Computed values

At the ωB97X-D3(BJ) level, the transition state of the gas-phase protolysis WBr5 + HI → WBr4I + HBr (doublet path) shows a bond-forming H···Br distance of 1.77 Å and a MBO of the forming H–Br bond of 0.38.